Computed values

Q: What does LAK give for a (110) film of InP (about 8 Å thick, with Sb for the outermost P)?
A: The computed bandgap energy is 0.79 eV.

Q: What does WC give for tetragonal Mg3ZnO4 (I4/mmm)?
A: The computed bandgap energy is 2.31 eV.